Computed values

[PET-OMat-S (machine-learned potential)] Lu2SbBi in R-3m: lowest zone-center optical phonon frequency (negative if imaginary) = 75.77 1/cm